Simulation summary

We ran r²SCAN on NiSiTh [I4$_{1}$md] and found that its nearest neighbours (Ni–Si) is 2.33 Å and its nearest neighbours (Th–Ni) is 3.03 Å.
We ran r²SCAN on Ni2IrZn3 [P-3m1] and found that its plasma frequency is 4.69 eV, its rms Fermi velocity is 7.40 ×10⁵ m/s, its resistivity times mean free path is 17.4 ×10⁻¹⁶ Ω m², its lowest plasma frequency is 4.24 eV, its highest plasma frequency is 4.90 eV and its resistivity times mean free path along best axis is 16.2 ×10⁻¹⁶ Ω m².
We ran r²SCAN on B$_{2}$MgO$_{6}$Po [R$\bar{3}$] and found that its electron effective mass is 2.10 m_e.
When CsCl-type CdEu is calculated with r²SCAN, the formation energy is -0.40 eV/atom.
When AgAu$_{4}$Ca$_{2}$Ga$_{3}$ [P$\bar{4}$m2] is calculated with r²SCAN, the resistivity times mean free path along worst axis is 20.0 ×10⁻¹⁶ Ω m².
We ran r²SCAN on AcCO [C2/m] and found that its volume is 19.2 Å³/atom.
When BaLu2Si3O10 [P21/m] is calculated with r²SCAN, the mean Bader basin volume (Ba) is 24.7 Å³, the mean Bader basin volume (Lu) is 12.2 Å³, the mean Bader basin volume (Si) is 2.8 Å³ and the mean Bader basin volume (O) is 15.4 Å³.
When Al$_{5}$Ca$_{3}$ [Cmcm] is calculated with r²SCAN, the mean Bader charge (Ca) is 1.32 e and the mean Bader charge (Al) is -0.79 e.
We ran r²SCAN on F$_{6}$PbRu [P$\bar{1}$] and found that its nearest neighbours (Ru–F) is 1.90 Å and its nearest neighbours (Pb–F) is 2.47 Å.
We ran r²SCAN on BaCa4Au5 [P4/mmm] and found that its states at the Fermi level is 0.63 per eV per atom.
When O$_{4}$TiW [P2/m] is calculated with r2SCAN+U, the bulk over shear modulus is 2.42, the longitudinal sound speed is 7.12 km/s, the transverse sound speed is 3.67 km/s, the mean sound speed is 4.11 km/s, the Debye temperature is 550 K and the minimum lattice thermal conductivity is 1.6 W/(m K).
When CeI4K [C2/m] is calculated with r2SCAN+rVV10, the band centre from the valence band top (filled shells, I 5p) is -2.19 eV.
When Sc2SnS [R3m] is calculated with r²SCAN, the interband ε2 (3 eV) is 9.6 and the interband ε2 (5 eV) is 8.5.
We ran r2SCAN+rVV10 on Ba$_{2}$N$_{2}$Se [C2/c] and found that its elastic constant (C44) is 20.8 GPa, its elastic constant (C55) is 29.6 GPa, its elastic constant (C66) is 46.7 GPa, its elastic constant (C15) is -4.3 GPa, its elastic constant (C25) is -10.9 GPa and its elastic constant (C35) is 13.7 GPa.
When K2Cu3Ge5O14 [P-1] is calculated with r²SCAN, the elastic constant (C11) is 96.8 GPa, the elastic constant (C12) is 30.0 GPa, the elastic constant (C13) is 42.4 GPa, the elastic constant (C22) is 131 GPa, the elastic constant (C23) is 37.9 GPa and the elastic constant (C33) is 142 GPa.
When CoNiO$_{9}$P$_{2}$Zn [Pnma] is calculated with r2SCAN+U, the field gradient Vzz (Zn) is 1.83 ×10²¹ V/m², the field gradient's asymmetry (Zn) is 0.76, the quadrupole coupling size (Zn) is 5.40 MHz, the highest NQR line (Zn) is 1.49 MHz, the field gradient Vzz (Ni) is -3.73 ×10²¹ V/m² and the field gradient's asymmetry (Ni) is 0.73.